DFT results

According to ωB97M-V//ωB97X-D3(BJ), the gas-phase dissociation MoCl4(OiPr)⁺ → MoCl3(OiPr) + Cl⁺ (remark: not checked against measurements; far from the other functionals; the ion is at best metastable) has a dissociation energy D_0 of 6.55 eV.